Calculated properties

With HSE06 hybrid DFT, we obtain for an O vacancy decorated with two H atoms in amorphous InGaZnO$_{4}$ quenched at 3 K/ps (averaged over sites) (remark: a learned potential made the glass; not checked against measurements; the RPA puts such levels lower in energy) a (0/2+) thermodynamic transition level below the conduction band edge of -0.52 eV and an energy of the conduction band minimum relative to the (+2/0) transition level, after any downhill hop at each charge of -0.46 eV.